{"compound": "Cd4SSeTe2", "space_group": "Cm", "method": "Stillinger-Weber (force field)", "frequency of the lowest Γ-point optical mode (negative values denote imaginary frequencies) [cm^-1]": 63.29}
{"compound": "Zr2Hf2O", "space_group": "P4/mmm, No. 123", "method": "BEEF-vdW", "frequency of the lowest Γ-point optical mode (negative values denote imaginary frequencies) [cm^-1]": 108.5}
{"compound": "Nb3Ta3As3Sb2P", "space_group": "C2, No. 5", "system": "ε_biax = -2.25% in the (001) plane", "method": "DFT-r2SCAN", "frequency of the lowest Γ-point optical mode (negative values denote imaginary frequencies) [cm^-1]": 86.00}
{"compound": "Hf2SiO", "space_group": "P63/mmc, No. 194", "system": "ε_biax = +1% in the (0001) plane", "method": "PET-OMat-S (machine-learned potential)", "frequency of the lowest Γ-point optical mode (negative values denote imaginary frequencies) [cm^-1]": 55.88}